formula & system & functional & min. Mg-Al interatomic distance, d$_{min}$ [angstrom] & grain boundary expansion relative to the clean boundary, measured along the boundary normal [angstrom] \\
\hline
Mg segregated at the fcc Al Σ5 (210)[001] symmetric tilt GB & substitutional (Al replaced), solute loading 5.61 atoms per nm² & r2SCAN meta-GGA & 2.97 & 0.25 \\